Computed values

Q: What does harmonic transition-state theory on RPBE//rev-vdW-DF2 give for the breakup of surface-bound CH2NH2 into an adsorbed CHNH2 fragment and one hydrogen adatom on the scandium/silicon-terminated (010) face of ScSi (c the shortest axis, b the longest)?
A: The log10 of the forward rate constant in s⁻¹ (200 °C) is -3.6, the log10 of the forward rate constant in s⁻¹ (300 °C) is -0.7, the log10 of the forward rate constant in s⁻¹ (400 °C) is 1.3 and the log10 of the backward rate constant in s⁻¹ (300 °C, per site at unit coverages) is 5.8.

Q: What does harmonic transition-state theory on r²SCAN+rVV10//rev-vdW-DF2 give for the reaction cyclo[CH(CH3)CH2CH2CH2CH2]* → cyclo[C(CH3)CH2CH2CH2CH2]* + H* on Pt(111) (remark: the same calculation in rev-vdW-DF2 missed its lab check on barriers)?
A: The log10 of the forward rate constant in s⁻¹ (200 °C) is 5.8, the log10 of the forward rate constant in s⁻¹ (300 °C) is 7.0, the log10 of the forward rate constant in s⁻¹ (400 °C) is 7.8, the log10 of the backward rate constant in s⁻¹ (300 °C, per site at unit coverages) is 4.8 and the log10 of the reaction probability per collision from the gas (300 °C) is -1.1.

Task: estimate the harmonic transition-state theory on optB88-vdW//rev-vdW-DF2 result for the reaction NbCl3* → NbCl2* + Cl* on Si-terminated NbSi2(10-12) (remark: the same calculation in rev-vdW-DF2 missed its lab check on barriers; the surface itself rearranges).
Answer: log10 of the forward rate constant in s⁻¹ (200 °C) 8.2, log10 of the forward rate constant in s⁻¹ (300 °C) 9.0, log10 of the forward rate constant in s⁻¹ (400 °C) 9.6 and log10 of the backward rate constant in s⁻¹ (300 °C, per site at unit coverages) 9.3

Task: estimate the harmonic transition-state theory on rev-vdW-DF2 result for the reaction iPr-amd* → CH3CH(CH3)NC(CH3)NC(CH3)CH3* + H* on Ni-terminated δ-Ni2Si(100) (axes b < a < c) (iPr-amd: N,N'-diisopropylacetamidinate) (remark: this method missed its lab check on barriers).
Answer: log10 of the forward rate constant in s⁻¹ (200 °C) 4.9, log10 of the forward rate constant in s⁻¹ (300 °C) 6.4, log10 of the forward rate constant in s⁻¹ (400 °C) 7.4 and log10 of the backward rate constant in s⁻¹ (300 °C, per site at unit coverages) 6.2

Task: estimate the harmonic transition-state theory on RPBE//rev-vdW-DF2 result for the reaction Rh(Cp)* → Rh(cyclo[CCHCHCHCH])* + H* on Si-terminated MnP-type RhSi(011) (axes b < a < c) (remark: the barrier may be too low, as DFT didn't follow the whole path).
Answer: log10 of the forward rate constant in s⁻¹ (200 °C) -8.1, log10 of the forward rate constant in s⁻¹ (300 °C) -4.5, log10 of the forward rate constant in s⁻¹ (400 °C) -2.0 and log10 of the backward rate constant in s⁻¹ (300 °C, per site at unit coverages) 2.8

Task: estimate the harmonic transition-state theory on RPBE//rev-vdW-DF2 result for the reaction CHCCCHCHC* → CCHCHC* + CHC* on Ir(211) precovered with 5.5 O per nm² (1.09 nm² cell) (remark: the barrier may be far too high, as the top wasn't joined to the reactant; no saddle, as the path falls straight to the products).
Answer: log10 of the forward rate constant in s⁻¹ (200 °C) -1.6, log10 of the forward rate constant in s⁻¹ (300 °C) 0.9, log10 of the forward rate constant in s⁻¹ (400 °C) 2.6 and log10 of the backward rate constant in s⁻¹ (300 °C, per site at unit coverages) -5.3

Q: What does harmonic transition-state theory on r²SCAN+rVV10//rev-vdW-DF2 give for the reaction CH2OH* → CH2* + OH* on Si/Ti-terminated C54-TiSi2(131) (axes a < b < c) (remark: the same calculation in rev-vdW-DF2 missed its lab check on barriers)?
A: The log10 of the forward rate constant in s⁻¹ (200 °C) is 8.4, the log10 of the forward rate constant in s⁻¹ (300 °C) is 9.2, the log10 of the forward rate constant in s⁻¹ (400 °C) is 9.8 and the log10 of the backward rate constant in s⁻¹ (300 °C, per site at unit coverages) is -7.2.

Task: estimate the harmonic transition-state theory on r²SCAN+rVV10//rev-vdW-DF2 result for the reaction Rh(CH2CHCHCH2)(Cp)* + O* → Rh(CH2CHCCH2)(Cp)* + OH* on Rh(111) (remark: the same calculation in rev-vdW-DF2 missed its lab check on barriers; the slab's lower magnetic state isn't used).
Answer: log10 of the forward rate constant in s⁻¹ (200 °C, per site at unit coverages) -4.0, log10 of the forward rate constant in s⁻¹ (300 °C, per site at unit coverages) -1.2, log10 of the forward rate constant in s⁻¹ (400 °C, per site at unit coverages) 0.9 and log10 of the backward rate constant in s⁻¹ (300 °C, per site at unit coverages) -4.6

Task: estimate the harmonic transition-state theory on rev-vdW-DF2 result for the elementary step CH3C* → CH3* + C* on the silicon-terminated (011) surface of PtSi (indexed with b < a < c) (remark: this method missed its lab check on barriers; the surface itself rearranges).
Answer: log10 of the forward rate constant in s⁻¹ (200 °C) -14.4, log10 of the forward rate constant in s⁻¹ (300 °C) -9.5 and log10 of the forward rate constant in s⁻¹ (400 °C) -6.0

Task: estimate the harmonic transition-state theory on RPBE//rev-vdW-DF2 result for the reaction ScBr* → Sc* + Br* on Al/Sc-terminated Al3Sc(111) precovered with 12.1 N per nm² (cell cross-section 1.16 nm^2) (remark: the surface itself rearranges; the layer rearranges into a higher form than its reference, and a lower one may exist; the layer has a lower arrangement that the search missed; the barrier may be too high, as the path starts above the reactants' lowest state; the saddle has no imaginary mode on a rigid slab; may include a further rebuilding of the surface).
Answer: log10 of the forward rate constant in s⁻¹ (200 °C) 0.2, log10 of the forward rate constant in s⁻¹ (300 °C) 2.3 and log10 of the forward rate constant in s⁻¹ (400 °C) 3.8

Q: What does harmonic transition-state theory on optB88-vdW//rev-vdW-DF2 give for the reaction AlFI* → AlF* + I* on Al/Rh-terminated RhAl(110) (remark: the same calculation in rev-vdW-DF2 missed its lab check on barriers; a pose with a barely broken bond is lower; DFT didn't follow the whole path)?
A: The log10 of the forward rate constant in s⁻¹ (200 °C) is 11.9, the log10 of the forward rate constant in s⁻¹ (300 °C) is 11.9 and the log10 of the forward rate constant in s⁻¹ (400 °C) is 12.0.

Task: estimate the harmonic transition-state theory on optB88-vdW//rev-vdW-DF2 result for the reaction SiCl2F2* → SiClF2* + Cl* on Si-terminated TaSi2(10-12) (remark: the same calculation in rev-vdW-DF2 missed its lab check on barriers).
Answer: log10 of the forward rate constant in s⁻¹ (200 °C) 4.9, log10 of the forward rate constant in s⁻¹ (300 °C) 6.1, log10 of the forward rate constant in s⁻¹ (400 °C) 7.0, log10 of the backward rate constant in s⁻¹ (300 °C, per site at unit coverages) -0.9 and log10 of the reaction probability per collision from the gas (300 °C) -6.6

Task: estimate the harmonic transition-state theory on rev-vdW-DF2 result for the reaction HfCp(NH)* → HfCpN* + H* on Hf/N-terminated HfN(100) (remark: this method missed its lab check on barriers; the program warned about an electronic state; the barrier may be too low, as DFT didn't follow the whole path).
Answer: log10 of the forward rate constant in s⁻¹ (200 °C) 2.8, log10 of the forward rate constant in s⁻¹ (300 °C) 4.5, log10 of the forward rate constant in s⁻¹ (400 °C) 5.7 and log10 of the backward rate constant in s⁻¹ (300 °C, per site at unit coverages) 8.4

Q: What does harmonic transition-state theory on optB88-vdW//rev-vdW-DF2 give for the reaction CH3CH(CH3)NC(CH3)NC(CH2)CH2* + O* → CH3CH(CH2)NC(CH3)NC(CH2)CH2* + OH* on the Cu(111) surface (remark: the same calculation in rev-vdW-DF2 missed its lab check on barriers)?
A: The log10 of the forward rate constant in s⁻¹ (200 °C, per site at unit coverages) is 0.9, the log10 of the forward rate constant in s⁻¹ (300 °C, per site at unit coverages) is 3.0, the log10 of the forward rate constant in s⁻¹ (400 °C, per site at unit coverages) is 4.4 and the log10 of the backward rate constant in s⁻¹ (300 °C, per site at unit coverages) is 4.4.

Task: estimate the harmonic transition-state theory on rev-vdW-DF2 result for the dissociation of adsorbed TiHF into adsorbed TiH and F on the N/Ti-terminated TiN(100) surface (remark: this method missed its lab check on barriers).
Answer: log10 of the forward rate constant in s⁻¹ (200 °C) -5.0, log10 of the forward rate constant in s⁻¹ (300 °C) -2.0, log10 of the forward rate constant in s⁻¹ (400 °C) 0.2 and log10 of the backward rate constant in s⁻¹ (300 °C, per site at unit coverages) 10.7

Q: What does harmonic transition-state theory on optB88-vdW//rev-vdW-DF2 give for the reaction MoF* → Mo* + F* on Si-terminated Mo3Si(110) (remark: the same calculation in rev-vdW-DF2 missed its lab check on barriers; the saddle has no imaginary mode on a rigid slab; an earlier saddle may be higher)?
A: The log10 of the forward rate constant in s⁻¹ (200 °C) is 1.1, the log10 of the forward rate constant in s⁻¹ (300 °C) is 3.0, the log10 of the forward rate constant in s⁻¹ (400 °C) is 4.3 and the log10 of the backward rate constant in s⁻¹ (300 °C, per site at unit coverages) is 7.3.

Task: estimate the harmonic transition-state theory on r²SCAN+rVV10//rev-vdW-DF2 result for the reaction CH3N(CH3)CH2CH* → N(CH3)2* + CH2CH* on Si-terminated CoSi2(111) (remark: the same calculation in rev-vdW-DF2 missed its lab check on barriers; no saddle was found on the path).
Answer: log10 of the forward rate constant in s⁻¹ (200 °C) 6.3, log10 of the forward rate constant in s⁻¹ (300 °C) 8.0, log10 of the forward rate constant in s⁻¹ (400 °C) 9.3 and log10 of the backward rate constant in s⁻¹ (300 °C, per site at unit coverages) 6.5

Task: estimate the harmonic transition-state theory on r²SCAN+rVV10//rev-vdW-DF2 result for O2* dissociation to 2 O* on acac/Ru(0001) at 2.5 acac/nm² (1.59 nm² cell, acac: acetylacetonate) (remark: the same calculation in rev-vdW-DF2 missed its lab check on clean surfaces' barriers; an adsorbed state may be short-lived; the barrier may be far too high, as the top wasn't joined to the reactant; no saddle, as the path falls straight to the products).
Answer: log10 of the forward rate constant in s⁻¹ (200 °C) 9.0, log10 of the forward rate constant in s⁻¹ (300 °C) 9.7 and log10 of the forward rate constant in s⁻¹ (400 °C) 10.2

Q: What does harmonic transition-state theory on rev-vdW-DF2 give for the reaction AlH(CH3)2Cl* + Ti(CH3)Cl2* → Ti(CH3)2Cl2* + AlH(CH3)Cl* on Al-terminated Al3Ti(110) (remark: this method missed its lab check on barriers)?
A: The log10 of the forward rate constant in s⁻¹ (200 °C, per site at unit coverages) is 6.8, the log10 of the forward rate constant in s⁻¹ (300 °C, per site at unit coverages) is 7.7, the log10 of the forward rate constant in s⁻¹ (400 °C, per site at unit coverages) is 8.4 and the log10 of the backward rate constant in s⁻¹ (300 °C, per site at unit coverages) is 5.0.

Q: What does harmonic transition-state theory on r²SCAN+rVV10//rev-vdW-DF2 give for the decomposition of HCOOH* to HCOO* + H* over Mo(110) in the presence of coadsorbed cyclopentadienyl (Cp) at 2.3 nm⁻² (cell cross-section 1.75 nm^2) (remark: the same calculation in rev-vdW-DF2 missed its lab check on clean surfaces' barriers)?
A: The log10 of the forward rate constant in s⁻¹ (200 °C) is 9.2, the log10 of the forward rate constant in s⁻¹ (300 °C) is 9.9, the log10 of the forward rate constant in s⁻¹ (400 °C) is 10.3 and the log10 of the backward rate constant in s⁻¹ (300 °C, per site at unit coverages) is -3.1.

Q: What does harmonic transition-state theory on r²SCAN+rVV10//rev-vdW-DF2 give for the reaction Ti(CH3)* → Ti(CH2)* + H* on Al-terminated γ-TiAl(110) (remark: the same calculation in rev-vdW-DF2 missed its lab check on barriers; the energy of spin polarization is rev-vdW-DF2's; the barrier may be too low, as DFT didn't follow the whole path; the slab's lower magnetic state isn't used)?
A: The log10 of the forward rate constant in s⁻¹ (200 °C) is 5.3, the log10 of the forward rate constant in s⁻¹ (300 °C) is 6.6 and the log10 of the forward rate constant in s⁻¹ (400 °C) is 7.5.

Task: estimate the harmonic transition-state theory on r²SCAN+rVV10//rev-vdW-DF2 result for the reaction AlH(CH3)2F* → AlH(CH3)F* + CH3* on Al-terminated RuAl(100) (remark: the same calculation in rev-vdW-DF2 missed its lab check on barriers; an earlier saddle may be higher).
Answer: log10 of the forward rate constant in s⁻¹ (200 °C) 4.7, log10 of the forward rate constant in s⁻¹ (300 °C) 6.1, log10 of the forward rate constant in s⁻¹ (400 °C) 7.0 and log10 of the backward rate constant in s⁻¹ (300 °C, per site at unit coverages) 6.6

Task: estimate the harmonic transition-state theory on rev-vdW-DF2 result for the dissociation of adsorbed CH3NCHC into adsorbed CH2NCHC and H on the Co/Si-terminated CoSi(100) surface (remark: this method missed its lab check on barriers).
Answer: log10 of the forward rate constant in s⁻¹ (200 °C) -0.1, log10 of the forward rate constant in s⁻¹ (300 °C) 2.1, log10 of the forward rate constant in s⁻¹ (400 °C) 3.7 and log10 of the backward rate constant in s⁻¹ (300 °C, per site at unit coverages) 9.6

Task: estimate the harmonic transition-state theory on optB88-vdW//rev-vdW-DF2 result for the splitting of surface-bound SiIN(CH3)2 into surface-bound N(CH3)2 and SiI on the Si-terminated (210) face of TiSi (b shortest, a longest) (remark: the same calculation in rev-vdW-DF2 missed its lab check on barriers).
Answer: log10 of the forward rate constant in s⁻¹ (200 °C) 5.0, log10 of the forward rate constant in s⁻¹ (300 °C) 6.5, log10 of the forward rate constant in s⁻¹ (400 °C) 7.6 and log10 of the backward rate constant in s⁻¹ (300 °C, per site at unit coverages) 11.4